DFT results

| formula | space group | system | method | remark | result |
|---|---|---|---|---|---|
| tetragonal NiFe(100) surface | P4/nmm, No. 129 | d_slab = 7.3 Å | PBEsol | - | net moment 1.7 μB per atom |
| Au2Bi3 | P63/mmc | - | HSE06 | - | density of states within about 0.4 eV of the Fermi level 0.334 states/eV per atom |
| SrCa3Rh | P-1 | (001) surface, 14.1 Å film | r2SCAN | - | surface energy 0.5 J/m² |
| hexagonal Zn3STe2 | P63mc, No. 186 | neutral S(Te) (site 1 of 2), 36-atom supercell, elemental reference states | r2SCAN+D4 | doubtful: it includes the strain energy of another functional's geometry | defect formation energy -0.7 eV |
| orthorhombic GaAlNAs(100) surface | Pmn21, No. 31 | d_slab = 5.2 Å | r2SCAN+D4 | - | surface energy 1.1 J/m² |
| tetragonal Cs2RuF2Br4 | I4/mmm, No. 139 | - | r2SCAN | doubtful | mean electron mass 6.09 electron masses |
| monoclinic In2Al2AsSb3 | Cm, No. 8 | Te(As) (next to 3 Al and 1 In), 1/6 substitution | LDA | - | computed gap between filled and empty levels 0.000 eV |
| α-Al2O3 | R-3c, No. 167 | P(Al), 1/16 substitution | HSE06 | - | lattice constant a 4.763 Å; lattice constant c 13.22 Å; mean distance from the doped site to its 6 nearest neighbours 2.084 Å; change in volume per atom 2.244 % |